DFT results

rhombohedral Y4Pd2Ag [#166], (10-11) surface, 12.6-Å-thick slab
functional: BLYP
density of states within about 0.2 eV of the Fermi level: 0.867 states/eV per atom

tetragonal AuHf [#129], (001) surface, 12.5-Å-thick slab
functional: r2SCAN
density of states within about 0.2 eV of the Fermi level: 0.706 states/eV per atom

MgIn2As2, slab cut parallel to the (10-10) plane, about 10 Å thick, orientation given in the ordered crystal's axes, with thallium in place of the outermost indium
functional: HSE06
density of states within about 0.2 eV of the Fermi level: 0.495 states/eV per atom

orthorhombic Ca3Mg2Ga [#65], (010) surface, 16.1-Å-thick slab
functional: HSE06
density of states within about 0.2 eV of the Fermi level: 0.520 states/eV per atom

ScNi, slab cut parallel to the (110) plane, around 9 angstroms thick, outermost nickel swapped out for copper
functional: r2SCAN
density of states within about 0.2 eV of the Fermi level: 0.934 states/eV per atom

orthorhombic FePd5 [#65], (010) surface, 22.9-Å-thick slab
functional: SOGGA
density of states within about 0.2 eV of the Fermi level: 0.950 states/eV per atom
spin polarisation near the Fermi level: -31.04 %
largest spin moment on one atom: 3.296 μB

orthorhombic Ag2AsSe3 [#44], (010) surface, 18.0-Å-thick slab
functional: BLYP
density of states within about 0.2 eV of the Fermi level: 0.448 states/eV per atom

orthorhombic Hf2ZrRhAu2Al3 [#38], (010) surface, 17.4-Å-thick slab
functional: r²SCAN+SOC
density of states within about 0.2 eV of the Fermi level: 0.483 states/eV per atom

Ta4NbIr5 [P4/mmm]
functional: vdW-DF-cx
density of states within about 0.2 eV of the Fermi level: 0.779 states/eV per atom

monoclinic Y4RhNi [#15], (001) surface, 5.0-Å-thick slab
functional: r2SCAN
density of states within about 0.2 eV of the Fermi level: 0.920 states/eV per atom

tetragonal HfTi4N4 [#87], (001) surface, 4.2-Å-thick slab
functional: PBEsol
remark: doubtful
density of states within about 0.2 eV of the Fermi level: 0.479 states/eV per atom

YNi2Zn4, (100) film, about 10 Å thick (on the ordered crystal's own axes), with Ag for the outermost Zn
functional: r2SCAN
density of states within about 0.2 eV of the Fermi level: 0.725 states/eV per atom

TiNb2Mo3 [P4/mmm], (110) surface, 9.0 Å film
functional: r2SCAN
density of states within about 0.2 eV of the Fermi level: 0.991 states/eV per atom

hexagonal Mg2PdAl [#194]
functional: vdW-DF-C09
density of states within about 0.2 eV of the Fermi level: 0.320 states/eV per atom

SiTe [P-3m1], sheet, 4 layers
functional: MS-PBEl
density of states within about 0.2 eV of the Fermi level: 0.114 states/eV per atom

monoclinic La2PdNiCu [#11], (001) surface, 14.0-Å-thick slab
functional: HSE06
density of states within about 0.2 eV of the Fermi level: 0.490 states/eV per atom

tetragonal Ta8Zn [#139], (110) surface, 13.6-Å-thick slab
functional: PBEsol
density of states within about 0.2 eV of the Fermi level: 0.954 states/eV per atom

TiNb2Ga4 [I4/mmm]
functional: PBEsol
density of states within about 0.2 eV of the Fermi level: 0.298 states/eV per atom
shear modulus (Hill average): 83.23 GPa
Young's modulus (Hill average): 208.6 GPa
elastic constant C11: 226.4 GPa
elastic constant C12: 117.5 GPa
elastic constant C13: 85.30 GPa

hexagonal Hf6CuTe2 [#189], (10-10) surface, 13.0-Å-thick slab
functional: PBEsol
density of states within about 0.2 eV of the Fermi level: 1.040 states/eV per atom

Cr5Mn, slab cut parallel to the (100) plane, thickness ≈ 13 Å, indexed as {100} in the underlying cubic cell, Ti substituted for the outermost Cr
functional: PBEsol
density of states within about 0.2 eV of the Fermi level: 1.089 states/eV per atom
largest spin moment on one atom: 0.192 μB
spin polarisation near the Fermi level: -2.30 %

tetragonal U2Ir2Sn [#127], (100) surface, 7.6-Å-thick slab
functional: BEEF-vdW
density of states within about 0.2 eV of the Fermi level: 1.976 states/eV per atom
spin polarisation near the Fermi level: 64.75 %
largest spin moment on one atom: 2.263 μB

CuAl8, slab cut parallel to the (100) plane, thickness ≈ 8 Å, indexed as {110} in the underlying cubic cell, Ti substituted for the outermost Al
functional: r2SCAN
density of states within about 0.2 eV of the Fermi level: 0.745 states/eV per atom

tetragonal MgHfSb [#129], (001) surface, 7.3-Å-thick slab
functional: HSE12
remark: doubtful
density of states within about 0.2 eV of the Fermi level: 0.223 states/eV per atom

tetragonal Gd2Au2Sn [#127]
functional: PBEsol+SOC
density of states within about 0.2 eV of the Fermi level: 0.678 states/eV per atom
largest spin moment on one atom: 6.738 μB
largest orbital moment on one atom, in size: 0.074 μB